DFT results

We ran r²SCAN+U on rhombohedral MnRhO3 [R-3, No. 148] and found that its heat of formation is -1.5 eV/atom.